Computed values

When tetragonal Y<sub>2</sub>CrO<sub>6</sub> (I-42m) is calculated with r2SCAN+U, the optical dielectric constant is 4.06, the lowest zone-center optical phonon frequency is 74 cm^-1, the highest zone-centre vibrational frequency including the LO shift is 1050 cm^-1, the greatest of the three principal refractive indices is 2.02 and the mean polar phonon frequency is 137 cm^-1.

We ran rev-vdW-DF2 on tetragonal PrNdSb (I4/mmm) and found that its mass per unit volume is 7.34 g/cm³, its signed distance to the hull of all other phases (positive above) is 6 meV/atom and its Fermi-level density of states is 1.28 per eV per atom.

When cubic Sr<sub>3</sub>CaO<sub>4</sub> (Pm-3m) is calculated with r²SCAN, the shear modulus μ is 64 GPa and the elastic modulus (E) is 157 GPa.

When InGeS3 (R-3) is calculated with HSE, the formation energy is -0.5 eV per atom.

When hexagonal Si<sub>3</sub>As<sub>2</sub>O<sub>9</sub> (P6<sub>3</sub>/m) is calculated with HSE, the computed bandgap energy is 6.5 eV.

We ran HSE on In2IrO6 (P42/mnm) and found that its highest Γ-point phonon frequency without LO–TO splitting (HSE06) is 803 cm^-1, its maximum IR mode intensity calculated with HSE06 is 2870 km/mol per formula unit, its total IR intensity per unit volume (HSE06) is 94.55 km/mol per Å³, its relative contribution of the most intense peak to the total infrared intensity at the HSE06 level is 28 % and its strongest IR-active phonon frequency from the HSE06 hybrid functional is 597 cm^-1.

We ran r²SCAN on monoclinic La<sub>3</sub>CS<sub>2</sub> (C2/m) (spin-orbit: if heavy) and found that its line resistivity at 8 nm linewidth and 300 K (square cross-section, r2SCAN with any spin-orbit coupling correction) is 72.4 μΩ-cm.

When monoclinic Ga<sub>3</sub>AlN<sub>4</sub> (Pm) is calculated with an independent-particle absorption spectrum (r2SCAN, shifted to G0W0's gap), the E(α = 1 μm⁻¹) is 4.17 eV, the computed absorption onset relative to the band gap is 0.04 eV, the birefringence at 589 nm is 0.028 and the n at 589 nm is 2.17.

When tetragonal Hf<sub>6</sub>Sn<sub>2</sub>O (P4/mnc) is calculated with r²SCAN, the magnetic moment is 0.0 μB per atom.

When orthorhombic Gd<sub>3</sub>YV<sub>4</sub>O<sub>16</sub> (C222) is calculated with r²SCAN (remark: the magnetic order is undecided), the largest atom-resolved magnetic moment is 6.88 μB, the μ<sub>0M</sub> is 0.25 T and the energetic preference for ferromagnetism over the lowest-lying alternative ordering is -1 meV per magnetic atom.

We ran r²SCAN on ScPb (I41/amd) and found that its formation energy is -0.5 eV per atom.

When ZnGaAlS4 (I-4) is calculated with r2SCAN+rVV10, the largest principal value of the r2SCAN BTE lattice thermal conductivity tensor at 300 K is 15.06 W m⁻¹ K⁻¹.

When Y3Ir2In3 (P-62m) is calculated with r²SCAN, the formation energy is -0.7 eV per atom.

When mullite-type BiMn<sub>2</sub>O<sub>5</sub> is calculated with r²SCAN, the noncollinear (NCL) energy gain ΔE vs. the lowest collinear (CL) state is 0.0 meV per magnetic atom, the energy gain of noncollinear order at fixed geometry is 0.0 meV per magnetic atom, the energy gain of noncoplanar order over the lowest coplanar or collinear state is 0.0 meV per magnetic atom, the E(trial's own order) − E(lowest order found, collinear or not) is 0.0 meV per magnetic atom, the net magnetisation per magnetic atom with non-collinear spins allowed is 0.00 μB and the magnetization allowing for noncollinear spins is 0.00 T.

When hexagonal InGaO<sub>3</sub> is calculated with BSE on r2SCAN, the linear dichroism in O K-edge XAS is 0.90 Mb and the BSE core-exciton binding energy of the first O K-edge peak is -2.6 eV.

We ran r²SCAN on brownmillerite Sr<sub>2</sub>In<sub>2</sub>O<sub>5</sub> and found that its mass per unit volume is 5.73 g/cm³, its signed distance to the hull of all other phases (positive above) is 46 meV/atom and its cohesive energy per atom is 4.87 eV per atom.

When Er2NiIn2Sn4 (Cmmm) is calculated with Meep, on r2SCAN+rVV10, the wire-grid extinction ratio (ER) at λ = 365 nm is 30.7 dB and the pass-axis transmittance of the wire grid at 365 nm is 68 %.

We ran r²SCAN on Ti2VO4 (Imma) and found that its largest atom-resolved magnetic moment is 2.01 μB, its μ<sub>0M</sub> is 0.15 T and its abs(P(E<sub>F</sub>)) is 100 %.

We ran r2SCAN+D4, for the best-conducting or the mean polarisation on orthorhombic TiW<sub>5</sub> (Cmmm) (remark: above a zero of ε1 at 2.21 eV that is too damped to count) and found that its lowest plasmon energy for the most conductive or the average polarisation is 15.80 eV.

When Zn3BeTe4 (I-42m) is calculated with G0W0 with spin-orbit coupling, the computed bandgap energy is 2.8 eV.

We ran r²SCAN on orthorhombic ScRuB<sub>2</sub> (Pnma) and found that its r2SCAN superconducting gap anisotropy on the Fermi surface is 28 %, its superconducting coherence length in the clean limit is 12.8 nm, its London magnetic penetration depth of the defect-free crystal from r2SCAN is 135 nm, its λ⟨ω²⟩ (r2SCAN) is 1327 meV² and its r2SCAN logarithmically averaged phonon energy ħω_log is 30.3 meV.

We ran GGA-PBEsol on hexagonal NbVInC (P6<sub>3</sub>mc) (wavelength: 633, thickness: 10) and found that its average C<sub>abs</sub>/V of a small sphere in water (λ = 400–700 nm) is 11.0 μm² per μm³, its average C<sub>abs</sub>/V of a small sphere in water (λ = 700–1350 nm) is 5.1 μm² per μm³ and its ⟨ε<sub>2</sub>^inter⟩ (λ = 800–2500 nm) is 26.8.

We ran r²SCAN on trigonal VFe<sub>3</sub>Al<sub>2</sub>(11-20) (P-3m1) and found that its surface energy γ is 2.2 J/m^2.

When Sb4Te3 (R-3m) is calculated with optB86b-vdW, the computed bandgap energy is 0.0 eV.

When orthorhombic Nd<sub>11</sub>Ru<sub>4</sub>In<sub>9</sub> (Cmmm) is calculated with r²SCAN (remark: 4f moments left out), the magnetic moment is 0.0 μB per atom.

When Ag6MnTaSe8 (F-43m) is calculated with r²SCAN, the magnetic moment is 0.0 μB per atom.

When tetragonal Ir<sub>2</sub>AgGa (P4/mmm) is calculated with r²SCAN, the bulk modulus B<sub>0</sub> is 205 GPa.

We ran r²SCAN on tetragonal RbLiZn<sub>2</sub>O<sub>3</sub> (P4<sub>2</sub>/mnm) and found that its formation energy is -1.7 eV per atom.

We ran r²SCAN on Ba2NiO6Ru (P-3m1, #164) and found that its shear modulus μ is 64 GPa and its elastic modulus (E) is 166 GPa.

When triclinic Ge<sub>4</sub>TeS<sub>3</sub>(-112) (P-1) is calculated with r2SCAN+rVV10, the surface energy γ is 0.3 J/m^2.

We ran r²SCAN on orthorhombic ZnGeAsP (I2<sub>1</sub>2<sub>1</sub>2<sub>1</sub>) and found that its largest principal value of the r2SCAN BTE lattice thermal conductivity tensor at 300 K is 23.37 W m⁻¹ K⁻¹.

We ran r2SCAN+rVV10 on rhombohedral Sn<sub>4</sub>Sb<sub>2</sub>P (R-3m) and found that its mass per unit volume is 6.58 g/cm³, its signed distance to the hull of all other phases (positive above) is 24 meV/atom, its cohesive energy per atom is 3.29 eV per atom and its Fermi-level density of states is 0.30 per eV per atom.